First-principles data

Within DD-RSH-CAM, Mn$_{In}$ in AlIn$_{3}$As$_{4}$ (P-43m) (an ordered alloy) is found to have a d$_{min}$(Mn–As), q = 0 of 2.57 Å, a magnitude of the Mn displacement from its lattice site for defect charge 0 of 0.01 Å, a d$_{min}$(Mn–As), q = -1 of 2.57 Å and a magnitude of the Mn displacement from its lattice site for defect charge -1 of 0.01 Å.